At the rVV10 level, a neutral lead-on-iodine antisite defect (next to 1 Mn and 2 Pb) in monoclinic PbMn₂I₆ (No. 12) (vs. pure elements, 36 atoms/cell) shows a defect formation enthalpy ΔHf of 3.0 eV.
At the r2SCAN meta-GGA level, triclinic CsLaTeS (No. 1) shows a harmonic mean of the directional hole effective masses of 0.804 m_e and an energy of mixing ΔE_mix (reference states: CsLaS₂ and CsLaTe₂, both in space group R3̄m) of 26.67 meV atom⁻¹.
According to r2SCAN meta-GGA, monoclinic AgZnGaSe₃ (No. 8) has an atomic volume of 24 Å^3/atom.
At the r2SCAN meta-GGA level, a rhenium substitutional on copper in cubic TiCu₂Al (No. 225) (6.25% Re doping) shows a lattice constant a of 5.998 Å, an average nearest-neighbor distance at the 8-coordinate dopant site of 2.619 Å and a ΔV_atom/V_atom of 0.881 %.